DFT results

1. SbSeCl (#186), arsenic dopant on a selenium site (As(Se)), 1/18 substitution: PET-OMat-S+D3(BJ) (machine-learned potential) substitution energy 1.12 eV
2. YFeF₆(1 0 0) (#12), 7.9-Å-thick slab: HISS theoretical band gap 3.71 eV
3. Ba₂SiO₄(0 1 0) (#11), 5.7-Å-thick slab: DFT (PBEsol) electron affinity 1.17 eV
4. Pt₂AuCu(11-20) (#194), 4.1-Å-thick slab: hybrid DFT (HSE06) theoretical band gap 0.00 eV
5. Cd6S2SeTe3 (P3m1), neutral Se-on-Te antisite (site 1 of 3), 36-atom cell, from the pure elements: DFT (PBEsol) formation energy -0.48 eV
6. TiMo₂Si₂C₅ (#160), neutral silicon vacancy (V(Si)) (site 1 of 2), 40 atoms per supercell: DFT (r2SCAN) density of states within about 0.4 eV of the Fermi level 0.376 states/eV per atom
7. Sr₂In₃ (#43), neutral indium vacancy (V(In)) (10-fold site), 30-atom cell, In-rich growth conditions: PET-OMat-S (machine-learned potential) formation energy 0.92 eV
8. SrTiPt₂Al (#119): v2-sregTM density of states within about 0.4 eV of the Fermi level 0.906 states/eV per atom